Simulation summary

Calculations on a two-dimensional structure of Al2SeS (P3m1) (2 layers) with r²SCAN+D3(BJ) yield an electron affinity of 4.0 eV.

Calculations on the (0001) surface of beta-Ge3N4 (P63/m) (6.2 Å film) with PBEsol yield an electron affinity of 5.0 eV.

With PBE+D3(BJ), we obtain for a two-dimensional structure of CdCl2 (cadmium chloride) (R-3m) (1 layer) an electron affinity of 4.0 eV.

With PBE, we obtain for a (110)-oriented film of SrS (strontium sulfide) (about 8 Å thick, with Ca for the outermost Sr) an electron affinity of 2.3 eV.

Calculations on the (001) facet of K3Cl2Br (Immm) (6.9 Å film) with PBE+D3 yield an electron affinity of 1.6 eV.

With optB88-vdW, we obtain for the (100) surface of HfTiO4 (I-4m2) (3.9 Å film) an electron affinity of 3.8 eV.

With PBE, we obtain for the (11-20) facet of Ge3C (P3m1) (7.2 Å film) an electron affinity of 4.2 eV.

Calculations on the (110) surface of CuTlSe2 (I-42d) (6.2 Å film) with PBEsol yield an electron affinity of 4.7 eV.

With PBEsol, we obtain for the (110) facet of zinc blende aluminum antimonide (15.2 Å film) an electron affinity of 4.4 eV. As measured, the (110) surface of AlSb (F-43m) has an electron affinity of 3.65 eV (single crystal, (110) face, photoelectric threshold minus gap).

With LDA, we obtain for a sheet of CdMnCl4 (C2/m) (1 layer) an electron affinity of 4.9 eV.

Calculations on a two-dimensional structure of Zn2PCl with PBEsol (remark: doubtful) yield an electron affinity of 4.0 eV.

Calculations on the (110) facet of β-cristobalite silica (I-42d) (8.8 Å film) with rSCAN yield an electron affinity of 4.3 eV. When SiO2 (amorphous) is measured, the electron affinity is 0.9 eV (300 K, approximate).

With HSE06@PBE, we obtain for a two-dimensional structure of Si2Ge2H (with Br for the outermost H) an electron affinity of 4.6 eV.

Calculations on the (100) facet of BaScO2I (Cmcm) (9.1 Å film) with PBEsol yield an electron affinity of 4.0 eV.

Calculations on the (100) surface of In3NAs2 (Imm2) (4.0 Å film) with WC yield an electron affinity of 3.6 eV.

Calculations on a two-dimensional structure of Ge4SSeTe2 (Pm) (1 layer) with LDA (remark: doubtful) yield an electron affinity of 4.0 eV.

With PBEsol, we obtain for the (010) facet of Sb4SeTe5 (C2/m) (4.2 Å film) an electron affinity of 3.7 eV.

With HSE06@PBE, we obtain for the (110) facet of Na4H3F (P4/mmm) (7.1 Å film) an electron affinity of 0.7 eV.

With PBE+D3(BJ), we obtain for a neutral Se antisite on the Te site (Se_Te) in a sheet of InGaSeTe (36-atom cell) (remark: doubtful) an electron affinity of 4.4 eV.

Calculations on the (010) surface of GeSi2N4 (P21/m) (5.9 Å film) with HSE06 yield an electron affinity of 4.2 eV.

With PBE, we obtain for the (001) facet of ZnSnO3 (zinc metastannate) (C2/m) (6.0 Å film) an electron affinity of 5.7 eV.

With r²SCAN, we obtain for the (110) facet of zinc blende gallium antimonide (11.0 Å film) an electron affinity of 4.0 eV. As measured, it has an electron affinity of 4.06 eV (single crystal, (110) face, photoelectric threshold minus gap).

Calculations on the (11-20) facet of InAlAsSb (P3m1) (8.5 Å film) with PBE yield an electron affinity of 3.7 eV.

With PBE, we obtain for the (110) facet of zinc blende hafnium carbide (7.1 Å film) an electron affinity of 3.0 eV.

Calculations on the (110) facet of MgCdTe2 (I-42d) (4.6 Å film) with PBEsol yield an electron affinity of 3.3 eV.

Calculations on a neutral vacancy on the S sublattice (V_S) in a sheet of WMo2S6 (36-atom cell) with PBEsol yield an electron affinity of 4.7 eV.

With HSE06, we obtain for the (100) surface of Li2MgZrO4 (I-4m2) (6.3 Å film) an electron affinity of 1.5 eV.

Calculations on a (101) film of TiO2 (about 10 Å thick, with S for the outermost O) with LDA yield an electron affinity of 5.8 eV.

With LDA, we obtain for the (111) surface of cuprite-type Ag2O (Pn-3m) (8.0 Å film) an electron affinity of 4.8 eV.

With PBEsol, we obtain for the (11-20) facet of Si2GeSn (P3m1) (6.1 Å film, hydrogen-capped) an electron affinity of 3.2 eV.

Calculations on the (11-20) surface of Ga4AlP5 (R3m) (7.7 Å film) with r²SCAN yield an electron affinity of 4.1 eV.

With revPBE+D3(BJ), we obtain for a sheet of In3GaSe4 (Cm) (2 layers) (remark: doubtful) an electron affinity of 4.6 eV.